Computed values

LAK on r2SCAN geometries predicts that an O atom (bonded to 2 Ga and 1 Zn at 1.85 to 1.96 Å) in amorphous InGaZnO4 with a low mass density of 5.53 g cm⁻³ (defect-free, quenched sample 4) (remark: such values missed their lab check; a learned potential made the glass) has a ¹⁷O NMR quadrupolar coupling parameter C_Q of 4.87 MHz.
r2SCAN with semicore states predicts that an O atom (bonded to 2 Ga and 1 Zn at 1.82 to 1.98 Å) in amorphous In-Ga-Zn-O (In:Ga:Zn = 1:4:1) (defect-free, quenched sample 2) (remark: such values missed their lab check; a learned potential made the glass; the sign means little, as η is near 1) has a ¹⁷O NMR quadrupolar coupling parameter C_Q of 3.96 MHz.
LAK on r2SCAN geometries predicts that an O atom (bonded to 2 Ga and 1 Zn; 3.27 Å from the defect) at an O vacancy (charge 0; the missing O was bonded to 2 Ga and 2 Zn; nearest metals Zn at 1.7 Å, Ga at 1.8 Å, Ga at 1.8 Å, Zn at 2.6 Å and Zn at 3.1 Å) in a-Ga-Zn-O (cation ratio Ga:Zn = 1:1) (remark: such values missed their lab check; a learned potential made the glass; the sign means little, as η is near 1) has a ¹⁷O NMR quadrupolar coupling parameter C_Q of -4.41 MHz.
r2SCAN with semicore states predicts that an O atom (bonded to 2 Ga and 1 Zn at 1.80 to 2.07 Å) in amorphous In-Ga-Zn-O (In:Ga:Zn = 1:1:2) (defect-free, quenched sample 2) (remark: such values missed their lab check; a learned potential made the glass) has a ¹⁷O NMR quadrupolar coupling parameter C_Q of 4.64 MHz.
r²SCAN gives an O atom (bonded to 1 In and 2 Zn; 3.00 Å from the defect) at interstitial H (charge -1; as a hydroxyl; nearest metals Ga at 2.3 Å, Ga at 2.4 Å, Zn at 2.6 Å, Zn at 2.6 Å and Zn at 2.6 Å) in amorphous In-Ga-Zn-O (In:Ga:Zn = 2:1:1) (remark: such values missed their lab check; a learned potential made the glass; it may ionize in a larger cell; metals trap two of the electrons, and in HSE06 such forms are almost never as stable as charge +1) a ¹⁷O NMR quadrupolar coupling parameter C_Q of 2.83 MHz and a ηQ of 0.60.
LAK on r2SCAN geometries predicts that an O atom (bonded to 4 Zn at 1.91 to 1.97 Å) in amorphous In-Ga-Zn-O (In:Ga:Zn = 4:2:3) (defect-free, quenched sample 2) (remark: such values missed their lab check; a learned potential made the glass) has a ¹⁷O NMR quadrupolar coupling parameter C_Q of -1.72 MHz.
r²SCAN predicts that an O atom (bonded to 3 In and 1 Zn at 1.92 to 2.41 Å) in a-In-Zn-O (cation ratio In:Zn = 1:1) (defect-free, quenched sample 4) (remark: such values missed their lab check; a learned potential made the glass) has a ¹⁷O NMR quadrupolar coupling parameter C_Q of 3.34 MHz and a ηQ of 0.07.
LAK on r2SCAN geometries predicts that an O atom (bonded to 3 In and 1 Zn; 2.59 Å from the defect) at an O vacancy holding one H (charge +1; as H on metal; the missing O was bonded to 3 In; nearest metals In at 2.0 Å, In at 2.3 Å, In at 2.5 Å, Zn at 3.6 Å and In at 3.7 Å) in amorphous In-Ga-Zn-O (In:Ga:Zn = 3:1:2) (remark: such values missed their lab check; a learned potential made the glass) has a ¹⁷O NMR quadrupolar coupling parameter C_Q of -2.26 MHz.
r2SCAN with semicore states predicts that an O atom (bonded to 3 Ga at 1.84 to 1.94 Å) (the 3rd highest in coupling of 3 such) in a-Ga-Zn-O (cation ratio Ga:Zn = 5:1) (defect-free, quenched sample 1) (remark: such values missed their lab check; a learned potential made the glass) has a ¹⁷O NMR quadrupolar coupling parameter C_Q of 5.80 MHz.
LAK on r2SCAN geometries predicts that an O atom (neighbours Zn at 1.91 Å (which has 4 O), Zn at 1.98 Å (4 O), Zn at 1.99 Å (4 O); 3.39 Å from the defect) at an O vacancy holding one H (charge -1; as H on metal; the missing O was bonded to 1 In and 2 Zn; nearest metals Zn at 1.9 Å, Zn at 1.9 Å, In at 2.5 Å, Zn at 3.0 Å and Ga at 3.1 Å) in amorphous In-Ga-Zn-O (In:Ga:Zn = 1:1:4) (remark: such values missed their lab check; a learned potential made the glass; metals trap two of the electrons, and in HSE06 such forms are almost never as stable as charge +1; includes a lasting rearrangement of the glass) has a ¹⁷O NMR quadrupolar coupling parameter C_Q of 3.61 MHz and a ηQ of 0.50.
HSE06 on r2SCAN geometries gives an O atom (bonded to 1 In and 2 Ga; 1.65 Å from the defect) at interstitial H (charge +1; as a hydroxyl; nearest metals In at 2.5 Å, Ga at 2.5 Å, In at 2.6 Å, Ga at 3.0 Å and Ga at 3.0 Å) in amorphous In-Ga-Zn-O (In:Ga:Zn = 1:2:1) (remark: such values missed their lab check; a learned potential made the glass; includes a lasting rearrangement of the glass) a ¹⁷O NMR quadrupolar coupling parameter C_Q of -2.91 MHz.
HSE06 on r2SCAN geometries gives an O atom (bonded to 3 In; 3.82 Å from the defect) at interstitial H (charge -1; as a hydroxyl; nearest metals In at 2.6 Å, Ga at 2.6 Å, In at 2.8 Å, In at 2.8 Å and In at 3.1 Å) in a-In-Ga-O (cation ratio In:Ga = 3:1) (remark: such values missed their lab check; a learned potential made the glass; it may ionize in a larger cell; metals trap two of the electrons, and in HSE06 such forms are almost never as stable as charge +1; includes a lasting rearrangement of the glass) a ¹⁷O NMR quadrupolar coupling parameter C_Q of 2.81 MHz.
LAK on r2SCAN geometries predicts that an O atom (bonded to 3 In and 1 Zn; to 3 In without the defect; 3.34 Å from the defect) at an O vacancy (charge 0; the missing O was bonded to 4 In; nearest metals In at 1.5 Å, In at 2.1 Å, In at 2.2 Å, In at 2.6 Å and Zn at 3.7 Å) in amorphous In-Ga-Zn-O (In:Ga:Zn = 5:1:6) (remark: such values missed their lab check; a learned potential made the glass; the sign means little, as η is near 1) has a ¹⁷O NMR quadrupolar coupling parameter C_Q of -2.72 MHz.
r²SCAN predicts that an O atom (bonded to 3 Ga; 2.94 Å from the defect) at an O vacancy holding one H (charge -1; as H on metal; the missing O was bonded to 3 Ga; nearest metals Ga at 1.5 Å, Ga at 1.7 Å, Ga at 2.2 Å, Ga at 2.9 Å and Ga at 3.4 Å) in a-Ga2O3 (remark: such values missed their lab check; a learned potential made the glass; metals trap two of the electrons, and in HSE06 such forms are almost never as stable as charge +1; includes a lasting rearrangement of the glass) has a ¹⁷O NMR quadrupolar coupling parameter C_Q of 5.59 MHz and a ηQ of 0.56.
r²SCAN predicts that an O atom (neighbours Ga at 1.98 Å (which has 5 O), Zn at 1.98 Å (4 O), Ga at 2.02 Å (3 O), Zn at 2.05 Å (4 O); 3.27 Å from the defect) at an O vacancy holding one H (charge -1; as H on metal; the missing O was bonded to 1 In, 1 Ga and 2 Zn; nearest metals Zn at 1.4 Å, Ga at 1.6 Å, Zn at 2.3 Å, In at 2.4 Å and Ga at 3.4 Å) in amorphous In-Ga-Zn-O (In:Ga:Zn = 1:3:2) (remark: such values missed their lab check; a learned potential made the glass; it may ionize in a larger cell; metals trap two of the electrons, and in HSE06 such forms are almost never as stable as charge +1) has a ¹⁷O NMR quadrupolar coupling parameter C_Q of -2.04 MHz and a ηQ of 0.43.
r2SCAN with semicore states predicts that an O atom (bonded to 2 In and 2 Ga at 1.86 to 2.33 Å) in amorphous In-Ga-Zn-O (In:Ga:Zn = 4:1:1) (defect-free, quenched sample 1) (remark: such values missed their lab check; a learned potential made the glass) has a ¹⁷O NMR quadrupolar coupling parameter C_Q of -2.34 MHz.
LAK on r2SCAN geometries predicts that an O atom (bonded to 1 In, 1 Ga and 1 Zn at 1.89 to 2.07 Å) in amorphous In-Ga-Zn oxide (In:Ga:Zn = 2:2:1) (defect-free, quenched sample 4) (remark: such values missed their lab check; a learned potential made the glass) has a ¹⁷O NMR quadrupolar coupling parameter C_Q of 3.14 MHz.
r²SCAN gives an O atom (bonded to 4 In; 2.48 Å from the defect) at an O vacancy (charge +2; the missing O was bonded to 4 In; nearest metals In at 2.0 Å, In at 2.4 Å, In at 2.5 Å, In at 2.7 Å and In at 3.2 Å) in amorphous In2O3 (remark: such values missed their lab check; a learned potential made the glass; includes a lasting rearrangement of the glass; the sign means little, as η is near 1) a ¹⁷O NMR quadrupolar coupling parameter C_Q of -1.06 MHz and a ηQ of 0.97.
HSE06 on r2SCAN geometries gives an O atom (bonded to 3 Ga; 2.83 Å from the defect) at an O vacancy holding two H (charge 0; as two H on metals; the missing O was bonded to 3 Ga; nearest metals Ga at 1.9 Å, Ga at 2.0 Å, Ga at 2.4 Å, Ga at 3.3 Å and Ga at 3.4 Å) in a-Ga-Zn-O (cation ratio Ga:Zn = 2:1) (remark: such values missed their lab check; a learned potential made the glass) a ¹⁷O NMR quadrupolar coupling parameter C_Q of 6.24 MHz.
LAK on r2SCAN geometries gives an O atom (bonded to 3 In and 1 Ga; 3.61 Å from the defect) at interstitial H (charge -1; as H on metal; nearest metals Ga at 1.6 Å, In at 1.8 Å, Ga at 3.3 Å, In at 3.3 Å and In at 3.5 Å) in a-In-Ga-O (cation ratio In:Ga = 1:1) (remark: such values missed their lab check; a learned potential made the glass; usually not the lowest form at this charge; includes a lasting rearrangement of the glass) a ¹⁷O NMR quadrupolar coupling parameter C_Q of 3.21 MHz.
LAK on r2SCAN geometries predicts that an O atom (bonded to 2 Ga and 1 Zn; to 1 Ga and 3 Zn without the defect; 1.91 Å from the defect) at an O vacancy holding two H (charge +2; as one H on metal and a hydroxyl; the missing O was bonded to 2 Ga and 1 Zn; nearest metals Ga at 1.4 Å, Zn at 1.9 Å, Ga at 2.3 Å, Zn at 3.6 Å and Zn at 3.6 Å) in amorphous Ga-Zn oxide (Ga:Zn = 1:5) (remark: such values missed their lab check; a learned potential made the glass; includes a lasting rearrangement of the glass) has a ¹⁷O NMR quadrupolar coupling parameter C_Q of 4.18 MHz.
r²SCAN predicts that an O atom (bonded to 4 Zn at 1.92 to 2.02 Å) in amorphous In-Ga-Zn oxide (In:Ga:Zn = 1:3:6) (defect-free, quenched sample 2) (remark: such values missed their lab check; a learned potential made the glass) has a ¹⁷O NMR quadrupolar coupling parameter C_Q of 0.72 MHz and a ηQ of 0.70.